bare Rh(111), surface Rh atom (bonded to H and 9 Rh, and to C of the adsorbate; level with the adsorbate-free surface's top heavy atom; one of 2 alike) beside reacted GaEt3 (split into C2H5Ga (on Rh) and 2 × C2H5 (on Rh)), coverage 1.01 per nm² / RPBE ΔSCF on r2SCAN+rVV10 geometries (remark: its lab check passed, but had no case like this; other products may be lower) / core-level Rh 3d5/2 binding energy (from the Fermi level, calibrated to one measured line) 306.96 eV / core-level Rh 3d5/2 binding-energy shift (relative to the substrate's own line) -0.26 eV